According to r2SCAN+rVV10 shifted to the HSE06 gap, C<sub>28</sub>H<sub>12</sub>F<sub>4</sub>N<sub>4</sub>O<sub>2</sub>S<sub>2</sub> (P-1) has a refractive index n for 589 nm light polarised at 34° to the c axis of 1.81, a n(589 nm) at 38° from the a axis of 1.57 and a 589 nm refractive index along an indicatrix axis inclined at 35° to b of 2.15.